DFT (r2SCAN) run on HfZr2Ni2AuZn3 in Amm2, No. 38 finished: electric field gradient Vzz at Au = 16.9 ×10²¹ V/m², (Vxx − Vyy)/Vzz at the Au site = 0.10, Au quadrupolar coupling magnitude = 224 MHz, highest zero-field quadrupole resonance frequency of the Au nuclei = 112 MHz